DFT results

We ran a constant relaxation time in r²SCAN with spin-orbit coupling on Y3HfPt4PbBi3 in P-43m (temperature: 300) and found that its undoped Seebeck coefficient at 300 K is 3 uV/K.